Relaxed structures from a DFT study of a neutral S atom on Si's site in H-covered Si(001)-2×1, strained by −1.5% in its plane

They can include metastable forms and reference structures, such as a clean host or a free molecule. Learned potentials proposed many of the starting structures, and made any amorphous part.

A slab (H48SSi223), relaxed in r2SCAN+rVV10 with the first 64 atoms held:
272
Lattice="15.1441 0 0 0 15.1441 0 0 0 32.5" pbc="T T F"
H 1.122 1.893 6
H 2.664 1.893 6
H 4.908 1.893 6
H 6.45 1.893 6
H 8.694 1.893 6
H 10.236 1.893 6
H 12.48 1.893 6
H 14.022 1.893 6
H 1.122 5.679 6
H 2.664 5.679 6
H 4.908 5.679 6
H 6.45 5.679 6
H 8.694 5.679 6
H 10.236 5.679 6
H 12.48 5.679 6
H 14.022 5.679 6
H 1.122 9.465 6
H 2.664 9.465 6
H 4.908 9.465 6
H 6.45 9.465 6
H 8.694 9.465 6
H 10.236 9.465 6
H 12.48 9.465 6
H 14.022 9.465 6
H 1.122 13.251 6
H 2.664 13.251 6
H 4.908 13.251 6
H 6.45 13.251 6
H 8.694 13.251 6
H 10.236 13.251 6
H 12.48 13.251 6
H 14.022 13.251 6
Si 0 1.893 6.98
Si 3.786 1.893 6.98
Si 7.572 1.893 6.98
Si 11.358 1.893 6.98
Si 0 5.679 6.98
Si 3.786 5.679 6.98
Si 7.572 5.679 6.98
Si 11.358 5.679 6.98
Si 0 9.465 6.98
Si 3.786 9.465 6.98
Si 7.572 9.465 6.98
Si 11.358 9.465 6.98
Si 0 13.251 6.98
Si 3.786 13.251 6.98
Si 7.572 13.251 6.98
Si 11.358 13.251 6.98
Si 0 0 8.354
Si 3.786 0 8.354
Si 7.572 0 8.354
Si 11.358 0 8.354
Si 0 3.786 8.354
Si 3.786 3.786 8.354
Si 7.572 3.786 8.354
Si 11.358 3.786 8.354
Si 0 7.572 8.354
Si 3.786 7.572 8.354
Si 7.572 7.572 8.354
Si 11.358 7.572 8.354
Si 0 11.358 8.354
Si 3.786 11.358 8.354
Si 7.572 11.358 8.354
Si 11.358 11.358 8.354
Si 1.893 0 9.723
Si 5.679 0 9.729
Si 9.465 0 9.723
Si 13.251 0 9.729
Si 1.893 3.785 9.724
Si 5.679 3.786 9.729
Si 9.465 3.786 9.723
Si 13.251 3.786 9.729
Si 1.893 7.572 9.724
Si 5.679 7.572 9.729
Si 9.465 7.572 9.723
Si 13.251 7.572 9.729
Si 1.893 11.359 9.724
Si 5.679 11.358 9.729
Si 9.465 11.358 9.723
Si 13.251 11.358 9.729
Si 1.892 1.891 11.095
Si 5.68 1.893 11.105
Si 9.465 1.893 11.093
Si 13.25 1.893 11.104
Si 1.892 5.679 11.094
Si 5.68 5.679 11.105
Si 9.465 5.679 11.093
Si 13.251 5.679 11.105
Si 1.892 9.466 11.094
Si 5.68 9.465 11.105
Si 9.465 9.465 11.093
Si 13.251 9.465 11.105
Si 1.892 13.253 11.095
Si 5.68 13.251 11.104
Si 9.466 13.252 11.093
Si 13.25 13.251 11.104
Si 0.004 1.891 12.474
Si 3.781 1.892 12.473
Si 7.58 1.892 12.473
Si 11.351 1.893 12.474
Si 0.005 5.678 12.474
Si 3.78 5.678 12.473
Si 7.579 5.678 12.473
Si 11.351 5.679 12.474
Si 0.005 9.466 12.474
Si 3.78 9.466 12.473
Si 7.579 9.465 12.473
Si 11.351 9.466 12.474
Si 0.004 13.253 12.474
Si 3.781 13.252 12.472
Si 7.58 13.252 12.473
Si 11.351 13.252 12.473
Si 3.781 0 13.848
Si 7.585 0 13.849
Si 11.347 0 13.849
Si 0.009 3.783 13.847
Si 3.775 3.785 13.847
Si 7.585 3.785 13.847
Si 11.347 3.785 13.848
Si 0.008 7.572 13.847
Si 3.775 7.572 13.846
Si 7.585 7.572 13.847
Si 11.347 7.572 13.847
Si 0.009 11.361 13.847
Si 3.775 11.36 13.847
Si 7.585 11.359 13.847
Si 11.347 11.359 13.848
Si 0.003 0 13.852
Si 1.893 0 15.235
Si 5.685 0 15.205
Si 9.467 0 15.246
Si 13.243 0 15.211
Si 1.892 3.783 15.241
Si 5.68 3.783 15.198
Si 9.466 3.785 15.246
Si 13.25 3.783 15.201
Si 1.892 7.572 15.24
Si 5.68 7.572 15.197
Si 9.466 7.572 15.244
Si 13.249 7.572 15.202
Si 1.892 11.361 15.241
Si 5.68 11.361 15.198
Si 9.466 11.359 15.246
Si 13.25 11.361 15.201
Si 1.892 1.887 16.621
Si 5.686 1.895 16.571
Si 9.468 1.892 16.63
Si 13.242 1.896 16.577
Si 1.889 5.678 16.62
Si 5.68 5.677 16.56
Si 9.469 5.679 16.627
Si 13.251 5.676 16.564
Si 1.889 9.467 16.62
Si 5.68 9.467 16.56
Si 9.469 9.465 16.627
Si 13.251 9.468 16.564
Si 5.685 13.25 16.571
Si 13.242 13.249 16.577
Si 1.892 13.257 16.621
Si 9.468 13.252 16.63
Si 3.817 1.885 17.965
Si 7.548 1.895 17.979
Si 11.381 1.899 17.99
Si 15.114 1.888 17.967
Si 3.815 5.675 17.959
Si 7.54 5.676 17.965
Si 11.393 5.676 17.973
Si 15.112 5.678 17.968
Si 3.815 9.469 17.959
Si 7.54 9.468 17.965
Si 11.393 9.468 17.973
Si 15.112 9.466 17.968
Si 7.548 13.249 17.979
Si 11.381 13.245 17.99
Si 3.817 13.259 17.965
Si 15.113 13.256 17.967
Si 15.093 0 19.348
Si 3.821 3.78 19.33
Si 15.096 3.781 19.336
Si 3.821 7.572 19.324
Si 7.525 7.572 19.331
Si 11.427 7.572 19.339
Si 15.092 7.572 19.342
Si 3.821 11.364 19.33
Si 15.096 11.363 19.336
Si 3.835 0 19.351
Si 7.529 0 19.353
Si 11.401 0 19.359
Si 7.539 3.793 19.353
Si 11.395 3.795 19.368
Si 11.395 11.348 19.368
Si 7.539 11.351 19.353
Si 1.891 0 20.624
Si 9.462 0 20.643
Si 1.889 3.784 20.62
Si 1.891 7.572 20.617
Si 9.475 7.572 20.594
Si 1.889 11.36 20.62
Si 9.458 3.82 20.673
Si 9.458 11.324 20.673
Si 5.685 0 20.82
Si 13.25 0 20.821
Si 5.672 3.762 20.784
Si 13.258 3.785 20.807
Si 5.668 7.572 20.778
Si 13.262 7.572 20.823
Si 5.672 11.382 20.783
Si 13.259 11.358 20.807
Si 1.89 1.893 21.964
Si 9.467 1.902 21.98
Si 1.888 5.679 21.957
Si 9.531 5.747 22.008
Si 9.531 9.398 22.008
Si 1.888 9.465 21.957
Si 9.467 13.242 21.98
Si 1.89 13.251 21.964
Si 5.682 1.896 22.227
Si 13.245 1.897 22.223
Si 5.644 5.664 22.164
Si 13.244 5.666 22.218
Si 5.644 9.48 22.164
Si 13.244 9.478 22.218
Si 5.682 13.248 22.227
Si 13.245 13.247 22.223
Si 7.649 5.679 23.389
Si 7.649 9.465 23.389
Si 0.101 1.895 23.472
Si 3.681 1.892 23.469
Si 7.678 1.924 23.488
Si 11.254 1.911 23.49
Si 0.099 5.679 23.462
Si 3.679 5.673 23.464
Si 11.299 5.786 23.539
Si 11.299 9.358 23.54
Si 0.099 9.465 23.462
Si 3.679 9.471 23.463
Si 0.101 13.249 23.472
Si 7.678 13.22 23.487
Si 11.254 13.233 23.489
Si 3.681 13.252 23.47
H 6.046 7.572 24.561
Si 0.692 0 24.713
Si 3.092 0 24.713
Si 8.268 0 24.723
Si 10.669 0 24.716
Si 0.693 3.791 24.711
Si 3.092 3.784 24.713
Si 8.291 3.847 24.735
Si 10.691 3.841 24.702
Si 0.684 7.572 24.706
Si 3.086 7.572 24.699
S 7.42 7.572 24.683
Si 8.291 11.297 24.734
Si 10.691 11.304 24.702
Si 0.693 11.353 24.711
Si 3.092 11.36 24.713
Si 10.753 7.572 24.934
H 11.891 7.573 25.929
H 0.137 0 26.098
H 3.655 0 26.096
H 7.712 -0.001 26.109
H 11.215 0 26.106
H 0.138 3.793 26.096
H 3.66 3.792 26.093
H 11.212 3.803 26.101
H 7.691 3.865 26.1
H 0.152 7.571 26.098
H 3.664 7.572 26.077
H 7.691 11.28 26.099
H 11.212 11.341 26.101
H 0.138 11.352 26.096
H 3.661 11.351 26.093

A slab (H48SSi223), relaxed in r2SCAN+rVV10 with the first 64 atoms held:
272
Lattice="15.1441 0 0 0 15.1441 0 0 0 32.5" pbc="T T F"
H 1.122 1.893 6
H 2.664 1.893 6
H 4.908 1.893 6
H 6.45 1.893 6
H 8.694 1.893 6
H 10.236 1.893 6
H 12.48 1.893 6
H 14.022 1.893 6
H 1.122 5.679 6
H 2.664 5.679 6
H 4.908 5.679 6
H 6.45 5.679 6
H 8.694 5.679 6
H 10.236 5.679 6
H 12.48 5.679 6
H 14.022 5.679 6
H 1.122 9.465 6
H 2.664 9.465 6
H 4.908 9.465 6
H 6.45 9.465 6
H 8.694 9.465 6
H 10.236 9.465 6
H 12.48 9.465 6
H 14.022 9.465 6
H 1.122 13.251 6
H 2.664 13.251 6
H 4.908 13.251 6
H 6.45 13.251 6
H 8.694 13.251 6
H 10.236 13.251 6
H 12.48 13.251 6
H 14.022 13.251 6
Si 0 1.893 6.98
Si 3.786 1.893 6.98
Si 7.572 1.893 6.98
Si 11.358 1.893 6.98
Si 0 5.679 6.98
Si 3.786 5.679 6.98
Si 7.572 5.679 6.98
Si 11.358 5.679 6.98
Si 0 9.465 6.98
Si 3.786 9.465 6.98
Si 7.572 9.465 6.98
Si 11.358 9.465 6.98
Si 0 13.251 6.98
Si 3.786 13.251 6.98
Si 7.572 13.251 6.98
Si 11.358 13.251 6.98
Si 0 0 8.354
Si 3.786 0 8.354
Si 7.572 0 8.354
Si 11.358 0 8.354
Si 0 3.786 8.354
Si 3.786 3.786 8.354
Si 7.572 3.786 8.354
Si 11.358 3.786 8.354
Si 0 7.572 8.354
Si 3.786 7.572 8.354
Si 7.572 7.572 8.354
Si 11.358 7.572 8.354
Si 0 11.358 8.354
Si 3.786 11.358 8.354
Si 7.572 11.358 8.354
Si 11.358 11.358 8.354
Si 1.893 -0.001 9.724
Si 5.68 0 9.728
Si 9.466 0 9.723
Si 13.25 0.002 9.727
Si 1.893 3.786 9.724
Si 5.68 3.786 9.729
Si 9.465 3.786 9.723
Si 13.251 3.786 9.729
Si 1.893 7.572 9.724
Si 5.68 7.572 9.729
Si 9.465 7.572 9.723
Si 13.251 7.572 9.729
Si 1.893 11.359 9.724
Si 5.68 11.358 9.728
Si 9.466 11.358 9.723
Si 13.25 11.357 9.727
Si 1.894 1.892 11.096
Si 5.681 1.893 11.105
Si 9.466 1.893 11.094
Si 13.251 1.893 11.105
Si 1.893 5.679 11.096
Si 5.681 5.679 11.105
Si 9.466 5.679 11.094
Si 13.251 5.679 11.104
Si 1.894 9.466 11.096
Si 5.681 9.465 11.105
Si 9.466 9.465 11.094
Si 13.252 9.465 11.105
Si 1.89 13.251 11.097
Si 5.681 13.251 11.103
Si 9.465 13.251 11.093
Si 13.244 13.252 11.097
Si 0.005 1.892 12.475
Si 3.783 1.892 12.473
Si 7.581 1.892 12.474
Si 11.352 1.893 12.474
Si 0.004 5.679 12.474
Si 3.782 5.679 12.474
Si 7.58 5.679 12.474
Si 11.352 5.679 12.474
Si 0.006 9.466 12.475
Si 3.783 9.466 12.473
Si 7.581 9.466 12.473
Si 11.352 9.465 12.474
Si 3.783 13.251 12.471
Si 7.581 13.251 12.472
Si 11.351 13.251 12.474
Si 15.137 13.252 12.465
Si 11.347 0 13.849
Si 0.009 3.786 13.849
Si 3.78 3.785 13.847
Si 7.586 3.785 13.848
Si 11.349 3.786 13.849
Si 0.01 7.572 13.849
Si 3.78 7.573 13.848
Si 7.585 7.572 13.848
Si 11.348 7.572 13.849
Si 0 11.364 13.843
Si 3.781 11.359 13.847
Si 7.586 11.359 13.848
Si 11.347 11.359 13.849
Si 0 15.139 13.844
Si 3.781 15.142 13.846
Si 7.586 15.142 13.848
Si 5.687 -0.001 15.203
Si 9.467 -0.001 15.247
Si 13.245 0.004 15.209
Si 1.895 3.785 15.239
Si 5.684 3.785 15.202
Si 9.467 3.785 15.245
Si 13.25 3.786 15.205
Si 1.895 7.573 15.239
Si 5.684 7.573 15.202
Si 9.467 7.572 15.245
Si 13.25 7.572 15.205
Si 1.887 11.371 15.223
Si 5.686 11.359 15.203
Si 9.467 11.359 15.247
Si 13.245 11.354 15.209
Si 1.888 15.132 15.224
Si 1.884 1.875 16.597
Si 5.685 1.892 16.567
Si 9.465 1.893 16.63
Si 13.24 1.898 16.581
Si 1.903 5.679 16.621
Si 5.684 5.679 16.566
Si 9.467 5.679 16.628
Si 13.253 5.679 16.572
Si 1.884 9.484 16.596
Si 5.684 9.466 16.567
Si 9.465 9.465 16.63
Si 13.241 9.459 16.58
Si 1.91 13.251 16.621
Si 5.692 13.251 16.572
Si 9.47 13.251 16.633
Si 13.254 13.251 16.571
Si 3.801 1.871 17.936
Si 3.799 9.488 17.934
Si 7.548 1.897 17.979
Si 11.376 1.903 17.995
Si 15.118 1.886 17.96
Si 3.823 5.68 17.97
Si 7.547 5.678 17.975
Si 11.388 5.679 17.978
Si 15.123 5.678 17.964
Si 7.548 9.46 17.979
Si 11.376 9.455 17.994
Si 15.118 9.47 17.96
Si 3.834 13.251 17.978
Si 7.551 13.251 17.984
Si 11.393 13.251 17.98
Si 15.129 13.25 17.958
Si 3.854 0.005 19.347
Si 3.82 3.754 19.302
Si 15.11 3.779 19.33
Si 3.819 7.607 19.301
Si 15.11 7.577 19.331
Si 3.855 11.354 19.345
Si 15.121 11.362 19.335
Si 15.12 15.138 19.335
Si 7.538 0.005 19.357
Si 11.413 0.001 19.359
Si 7.52 3.791 19.355
Si 11.389 3.806 19.377
Si 7.52 7.566 19.354
Si 11.388 7.552 19.377
Si 7.538 11.351 19.357
Si 11.413 11.357 19.358
Si 1.913 -0.001 20.621
Si 9.475 0.002 20.647
Si 1.903 3.783 20.613
Si 1.904 7.574 20.613
Si 1.914 11.358 20.621
Si 9.475 11.354 20.646
Si 9.438 3.799 20.678
Si 9.437 7.557 20.678
Si 5.7 0.014 20.828
Si 5.641 3.78 20.76
Si 13.27 3.777 20.796
Si 5.641 7.58 20.758
Si 13.269 7.58 20.796
Si 5.7 11.345 20.827
Si 13.278 11.369 20.798
Si 13.278 15.132 20.799
Si 1.901 5.678 21.948
Si 1.923 1.893 21.958
Si 9.499 1.898 21.995
Si 5.586 5.682 22.041
Si 1.925 9.464 21.957
Si 9.499 9.459 21.995
Si 9.476 13.25 21.986
Si 1.914 13.251 21.961
Si 9.567 5.678 22.061
Si 5.709 1.929 22.22
Si 13.304 1.88 22.197
Si 13.313 5.678 22.182
Si 5.708 9.429 22.22
Si 13.303 9.477 22.197
Si 5.697 13.25 22.222
Si 13.275 13.25 22.222
Si 3.703 5.678 23.415
Si 0.14 1.892 23.469
Si 3.711 1.899 23.47
Si 11.329 1.868 23.462
Si 7.713 1.968 23.503
Si 0.128 5.679 23.46
Si 11.395 5.677 23.527
Si 7.711 9.39 23.502
Si 0.14 9.466 23.467
Si 3.712 9.457 23.471
Si 11.327 9.487 23.462
Si 7.686 13.25 23.494
Si 11.278 13.249 23.479
Si 0.129 13.251 23.474
Si 3.702 13.25 23.471
S 7.922 5.678 23.648
Si 0.721 0 24.715
Si 3.12 0.004 24.711
Si 8.295 0.034 24.728
Si 10.695 0 24.722
Si 0.719 3.792 24.705
Si 3.119 3.805 24.69
Si 0.719 7.567 24.704
Si 3.119 7.552 24.689
Si 8.292 11.322 24.728
Si 0.721 11.357 24.714
Si 3.12 11.353 24.711
Si 10.692 11.354 24.723
Si 8.53 3.778 24.789
Si 10.884 3.754 24.754
Si 8.531 7.58 24.787
Si 10.883 7.602 24.753
H 0.161 0.004 26.099
H 3.68 0.001 26.095
H 7.755 0.029 26.12
H 11.257 0.008 26.105
H 11.459 3.739 26.13
H 0.159 3.793 26.089
H 3.686 3.816 26.072
H 7.872 4.045 26.098
H 7.873 7.317 26.097
H 3.685 7.538 26.072
H 0.159 7.567 26.088
H 11.457 7.616 26.129
H 7.75 11.329 26.119
H 11.254 11.347 26.106
H 0.161 11.352 26.098
H 3.679 11.356 26.096

A slab (H48SSi223), relaxed in r2SCAN+rVV10 with the first 64 atoms held:
272
Lattice="15.1441 0 0 0 15.1441 0 0 0 32.5" pbc="T T F"
H 1.122 1.893 6
H 2.664 1.893 6
H 4.908 1.893 6
H 6.45 1.893 6
H 8.694 1.893 6
H 10.236 1.893 6
H 12.48 1.893 6
H 14.022 1.893 6
H 1.122 5.679 6
H 2.664 5.679 6
H 4.908 5.679 6
H 6.45 5.679 6
H 8.694 5.679 6
H 10.236 5.679 6
H 12.48 5.679 6
H 14.022 5.679 6
H 1.122 9.465 6
H 2.664 9.465 6
H 4.908 9.465 6
H 6.45 9.465 6
H 8.694 9.465 6
H 10.236 9.465 6
H 12.48 9.465 6
H 14.022 9.465 6
H 1.122 13.251 6
H 2.664 13.251 6
H 4.908 13.251 6
H 6.45 13.251 6
H 8.694 13.251 6
H 10.236 13.251 6
H 12.48 13.251 6
H 14.022 13.251 6
Si 0 1.893 6.98
Si 3.786 1.893 6.98
Si 7.572 1.893 6.98
Si 11.358 1.893 6.98
Si 0 5.679 6.98
Si 3.786 5.679 6.98
Si 7.572 5.679 6.98
Si 11.358 5.679 6.98
Si 0 9.465 6.98
Si 3.786 9.465 6.98
Si 7.572 9.465 6.98
Si 11.358 9.465 6.98
Si 0 13.251 6.98
Si 3.786 13.251 6.98
Si 7.572 13.251 6.98
Si 11.358 13.251 6.98
Si 0 0 8.354
Si 3.786 0 8.354
Si 7.572 0 8.354
Si 11.358 0 8.354
Si 0 3.786 8.354
Si 3.786 3.786 8.354
Si 7.572 3.786 8.354
Si 11.358 3.786 8.354
Si 0 7.572 8.354
Si 3.786 7.572 8.354
Si 7.572 7.572 8.354
Si 11.358 7.572 8.354
Si 0 11.358 8.354
Si 3.786 11.358 8.354
Si 7.572 11.358 8.354
Si 11.358 11.358 8.354
Si 1.893 -0.001 9.724
Si 5.679 0 9.729
Si 9.465 0 9.724
Si 13.251 0 9.727
Si 1.893 3.786 9.723
Si 5.679 3.786 9.729
Si 9.465 3.786 9.723
Si 13.251 3.785 9.729
Si 1.893 7.573 9.723
Si 5.679 7.572 9.729
Si 9.465 7.572 9.723
Si 13.251 7.573 9.729
Si 1.893 11.358 9.724
Si 5.679 11.358 9.729
Si 9.465 11.359 9.724
Si 13.251 11.358 9.727
Si 1.893 1.892 11.095
Si 5.679 1.893 11.105
Si 9.466 1.892 11.095
Si 13.251 1.892 11.104
Si 1.892 5.679 11.094
Si 5.679 5.679 11.105
Si 9.466 5.679 11.094
Si 13.251 5.679 11.103
Si 1.893 9.466 11.095
Si 5.679 9.465 11.105
Si 9.466 9.466 11.095
Si 13.251 9.466 11.104
Si 1.893 13.251 11.096
Si 5.679 13.251 11.106
Si 9.466 13.251 11.096
Si 13.251 13.251 11.1
Si 0.006 1.891 12.474
Si 3.78 1.892 12.474
Si 7.579 1.893 12.474
Si 11.353 1.891 12.474
Si 0.005 5.679 12.473
Si 3.779 5.679 12.473
Si 7.58 5.679 12.473
Si 11.353 5.679 12.473
Si 0.005 9.467 12.474
Si 3.78 9.465 12.474
Si 7.579 9.466 12.474
Si 11.353 9.467 12.474
Si 0.002 13.252 12.471
Si 3.78 13.251 12.475
Si 7.578 13.252 12.475
Si 11.355 13.251 12.471
Si 3.775 0 13.85
Si 7.583 0.001 13.85
Si 0.008 3.785 13.846
Si 3.775 3.786 13.847
Si 7.584 3.787 13.847
Si 11.35 3.785 13.846
Si 0.008 7.573 13.846
Si 3.775 7.572 13.847
Si 7.584 7.572 13.847
Si 11.35 7.573 13.846
Si 0.008 11.361 13.847
Si 3.776 11.357 13.85
Si 7.583 11.358 13.85
Si 11.351 11.36 13.848
Si 0.007 15.142 13.848
Si 11.35 15.141 13.847
Si 5.679 0.001 15.204
Si 13.251 0.001 15.206
Si 1.89 3.784 15.239
Si 5.679 3.787 15.199
Si 9.469 3.784 15.239
Si 13.251 3.786 15.203
Si 1.889 7.574 15.239
Si 5.679 7.571 15.199
Si 9.468 7.573 15.24
Si 13.251 7.572 15.203
Si 1.89 11.362 15.24
Si 5.68 11.357 15.204
Si 9.468 11.361 15.243
Si 13.251 11.357 15.206
Si 1.89 15.141 15.242
Si 9.468 15.141 15.241
Si 1.887 1.891 16.621
Si 5.68 1.896 16.568
Si 9.471 1.89 16.621
Si 13.251 1.896 16.573
Si 1.886 5.68 16.618
Si 5.679 5.679 16.565
Si 9.473 5.678 16.619
Si 13.251 5.679 16.569
Si 1.887 9.469 16.619
Si 5.68 9.462 16.568
Si 9.471 9.466 16.622
Si 13.251 9.462 16.573
Si 1.896 13.251 16.63
Si 5.68 13.251 16.572
Si 9.464 13.251 16.63
Si 13.251 13.251 16.571
Si 3.813 1.893 17.965
Si 7.546 1.889 17.966
Si 11.388 1.897 17.978
Si 15.114 1.895 17.976
Si 3.808 5.681 17.959
Si 7.55 5.677 17.96
Si 11.389 5.679 17.975
Si 15.113 5.679 17.974
Si 3.812 9.47 17.963
Si 7.545 9.465 17.967
Si 11.388 9.462 17.978
Si 15.114 9.462 17.976
Si 7.54 13.25 17.979
Si 15.115 13.25 17.973
Si 3.82 13.253 17.979
Si 11.389 13.252 17.974
Si 11.405 0.002 19.349
Si 15.1 -0.001 19.347
Si 3.814 3.792 19.331
Si 7.545 3.788 19.331
Si 3.812 7.572 19.327
Si 7.544 7.566 19.333
Si 3.832 11.353 19.35
Si 11.404 11.358 19.348
Si 15.099 11.356 19.348
Si 3.835 0.008 19.35
Si 7.529 0.005 19.35
Si 11.402 3.791 19.356
Si 15.099 3.789 19.354
Si 11.402 7.568 19.356
Si 15.099 7.568 19.354
Si 7.526 11.35 19.35
Si 1.895 0.002 20.63
Si 9.467 0.002 20.632
Si 1.895 3.789 20.637
Si 9.462 3.791 20.64
Si 1.896 7.569 20.636
Si 9.462 7.566 20.641
Si 1.893 11.356 20.631
Si 9.465 11.355 20.631
Si 5.679 3.712 20.718
Si 5.675 7.647 20.716
Si 5.682 0.02 20.814
Si 13.253 -0.001 20.81
Si 13.252 3.789 20.819
Si 13.251 7.569 20.819
Si 5.679 11.338 20.814
Si 13.252 11.359 20.81
Si 1.896 1.893 21.975
Si 9.466 1.894 21.977
Si 1.928 5.68 21.982
Si 9.428 5.678 21.991
Si 1.895 9.464 21.975
Si 9.465 9.464 21.976
Si 1.894 13.251 21.968
Si 9.467 13.251 21.968
Si 5.683 1.916 22.235
Si 13.254 1.89 22.218
S 5.679 5.679 22.249
Si 13.252 5.679 22.233
Si 5.679 9.442 22.234
Si 13.252 9.468 22.218
Si 5.681 13.251 22.216
Si 13.252 13.251 22.22
Si 0.103 1.892 23.478
Si 3.687 1.891 23.483
Si 7.678 1.892 23.488
Si 11.262 1.889 23.478
Si 0.124 5.68 23.476
Si 11.237 5.678 23.479
Si 0.101 9.468 23.478
Si 3.685 9.467 23.485
Si 7.675 9.465 23.485
Si 11.26 9.466 23.478
Si 11.257 13.249 23.475
Si 0.103 13.252 23.475
Si 3.686 13.251 23.471
Si 7.674 13.251 23.471
Si 3.648 5.681 23.558
Si 7.713 5.675 23.577
Si 0.696 -0.001 24.719
Si 0.699 3.781 24.723
Si 10.672 3.777 24.727
Si 0.695 7.578 24.723
Si 10.667 7.578 24.726
Si 0.696 11.362 24.718
Si 3.094 11.364 24.72
Si 8.265 11.363 24.719
Si 10.664 11.359 24.719
Si 3.095 15.138 24.719
Si 8.267 15.137 24.72
Si 10.666 15.14 24.719
Si 3.099 3.764 24.751
Si 8.273 3.759 24.764
Si 3.095 7.595 24.754
Si 8.268 7.596 24.76
H 0.14 0 26.104
H 7.717 3.749 26.148
H 0.138 3.792 26.107
H 3.658 3.763 26.134
H 11.241 3.787 26.108
H 0.132 7.567 26.106
H 3.655 7.596 26.137
H 7.712 7.606 26.144
H 11.233 7.57 26.108
H 0.138 11.361 26.103
H 3.655 11.364 26.103
H 7.704 11.363 26.103
H 11.221 11.358 26.104
H 3.657 15.139 26.102
H 7.707 15.137 26.104
H 11.223 15.14 26.103
